First-principles data

| crystal | symmetry | case | functional | remark | result |
|---|---|---|---|---|---|
| MnYMg₁₄ | P-6m2 | neutral Mn on the Mg site (MnMg) (next to 12 Mg), 32 atoms/cell | PBEsol+SOC | - | density of states within about 0.4 eV of the Fermi level 0.609 states/eV per atom; net spin moment of the cell 12.04 μB; largest spin moment on one atom 3.815 μB; largest orbital moment on one atom, in size 0.025 μB |
| NbAl8 | C2/m | close pair | LAK | - | density of states within about 0.4 eV of the Fermi level 0.429 states/eV per atom |
| Sr2SbBr | I41/amd | (110) surface, 9.2 Å film | r2SCAN | - | ionization energy 3.69 eV |
| Au5AgZn4 | P4/mmm | - | r2SCAN | - | density of states within about 0.4 eV of the Fermi level 0.232 states/eV per atom |
| AgCu2Al4 | I4mm | (100) surface, 4.1 Å film | HSEsol | - | calculated band gap 0.00 eV |
| CrInCs₂Cl₆ | Fm-3m | - | PBEsol+DMFT | not the ground state | calculated band gap 1.43 eV |
| VCaRbI₄Cl₂ | C2 | - | PET-OMat-S (machine-learned potential) | - | bulk modulus 11 GPa |
| MgLa2Sn8 | P4/mmm | neutral Sn vacancy (site 2 of 3), 33-atom cell | PBEsol | - | density of states within about 0.4 eV of the Fermi level 0.557 states/eV per atom |